Computed values

According to LDA (VWN), rhombohedral Si$_{3}$C (R3m) (-3% [0001] uniaxial strain) has a computed band gap E$_{g}$ of 0.00 eV.

At the DFT (r2SCAN) level, trigonal CdZn$_{2}$S$_{3}$ (P3m1) (+1.2% isotropic strain within the (0001) plane) shows a computed band gap E$_{g}$ of 1.81 eV.

According to PBE+D3, wurtzite silicon carbide (starting prototype: wurtzite) has a computed band gap E$_{g}$ of 2.29 eV. Experiment gives it a band gap of 3.33 eV (2H).

At the GW (G0W0 from PBE) level, LiNO3 (R-3c) (+2.25% uniaxial strain along [11-20]) shows a computed band gap E$_{g}$ of 6.69 eV.

At the HSE06@PBE level, forsterite (magnesium orthosilicate) shows a computed band gap E$_{g}$ of 6.63 eV. Experimentally, it has a band gap of 8.8 eV (forsterite, olivine, approximate).

According to DFT (PBEsol), monoclinic Li$_{2}$Pt$_{7}$Pd$_{7}$ (C2) (ε$_{biax}$ = +1.5% in the (001) plane, all other strains zero) has a computed band gap E$_{g}$ of 0.00 eV.

According to optB88-vdW, monoclinic In$_{3}$Ag$_{5}$O$_{4}$ (C2/m) (pressurized to 12 GPa) has a computed band gap E$_{g}$ of 0.00 eV.

According to BLYP, rhombohedral KBiO$_{2}$ (R$\bar{3}$m) (pressurized to 2.5 GPa) has a computed band gap E$_{g}$ of 1.04 eV.

According to DFT (LDA), Sn3SiGe5C9 (P31m) has a computed band gap E$_{g}$ of 1.26 eV.

At the DFT (LDA) level, ZrNBr (Pmmn) (-0.8% biaxial strain in the (001) plane) shows a computed band gap E$_{g}$ of 1.79 eV.

At the HSE06@PBE level, a 2D sheet of tin(IV) selenide (SnSe$_{2}$) (strained +2.4% along both in-plane axes) shows a computed band gap E$_{g}$ of 1.47 eV.

According to HSE06@PBE, α-aluminum orthophosphate (sheared by +2.25% between the [0001] and [11$\bar{2}$0] axes) has a computed band gap E$_{g}$ of 7.44 eV. Experiment gives unstrained AlPO4 (phase not stated) an optical gap of 8.1 eV.

At the DFT (PBE) level, tetragonal LaYAl$_{2}$O$_{6}$ (I$\bar{4}$2m) (+0.8% isotropic strain within the (001) plane) shows a computed band gap E$_{g}$ of 3.70 eV.

According to rSCAN, trigonal zirconium molybdate (ZrMo$_{2}$O$_{8}$) (P$\bar{3}$m1) (-1.5% isotropic strain within the (0001) plane) has a computed band gap E$_{g}$ of 3.50 eV.

At the rev-vdW-DF2 level, orthorhombic SnWO$_{5}$ (Pmc2$_{1}$) shows a computed band gap E$_{g}$ of 1.30 eV.

At the DFT (LDA) level, orthorhombic HfCoCuAl (Pmm2) shows a computed band gap E$_{g}$ of 0.00 eV.